Simulation summary

## the gas-phase ion-pair formation e⁻ + AsBr → As⁺ + Br⁻ + e⁻
PBE0-D3(BJ)//ωB97X-D3(BJ) results
remark: not checked against measurements; an atom's spin-orbit lowering may be too small
reaction threshold energy from thermochemistry at 0 K: 9.30 eV

## gas-phase DEA pathway from CHF₂CF₂CHF₂ to F plus a CHF₂CF₂CHF⁻ ion consisting of weakly bound subunits, parent molecule: 1,1,2,2,3,3-hexafluoropropane
B2GP-PLYP-D3(BJ)//ωB97X-D3(BJ) results
remark: not checked against measurements
reaction threshold energy from thermochemistry at 0 K: 2.31 eV